With mBEEF, we obtain for In5N3P2 in R3m a N(E) within ~0.4 eV of EF of 0.073 states/eV per atom.
Calculations on the (10-10) face of Al2O3 in P63/mmc, #194 (5.2 Å slab) with r²SCAN yield a calculated VBM–CBM gap of 3.8 eV. Experiment gives bulk Al2O3 (α, R-3c) a band gap of 8.7 eV (single crystal).